r²SCAN+rVV10 run on AlLiTe2 in I-42d, No. 122 finished: calculated smallest direct gap = 2.67 eV, calculated band gap in the presence of spin-orbit coupling = 2.45 eV